First-principles data

Task: estimate the ωB97X-D3(BJ) result for the first-order saddle point of the gas-phase silylation reaction Sn(N(CH3)2)4 + SiH4 -> Sn(N(CH3)2)3(SiH3) + HN(CH3)2 (singlet-state reaction).
Answer: Sn-N distance (breaking bond) 2.13 Å, Sn-N Mayer bond order (breaking bond) 0.61, H-Si distance (breaking bond) 2.03 Å, H-Si Mayer bond order (breaking bond) 0.61, Sn-Si distance (forming bond) 3.79 Å and Sn-Si Mayer bond order (forming bond) 0.15